DFT-HSE06 predicts that the Mn-Fe-Pt-Ni compound Mn4FePtNi4 (space group No. 99) has an average volume per atom of 13.2 Å³/atom.